Calculated properties

La at the Σ7 (321)[-111] symmetric tilt grain boundary in bcc Mo, one solute atom per 0.93 nm² by RPBE (remark: the same calculation in r2SCAN missed its lab check) => minimum segregation energy over all sites, relative to a substitutional site in bulk Mo (negative if bound) -2.36 eV